DFT results

Compound, Symmetry, Method, Result
V7Al45, C2/m, r2SCAN, orbital-resolved DOS at EF for V 3d (eV⁻¹ per V atom) 1.10; orbital-resolved DOS at EF for Al 3p (eV⁻¹ per Al atom) 0.20
TiPo, P63/mmc, r2SCAN, orbital-resolved DOS at EF for Ti 3d (eV⁻¹ per Ti atom) 1.23; orbital-resolved DOS at EF for Po 6p (eV⁻¹ per Po atom) 0.11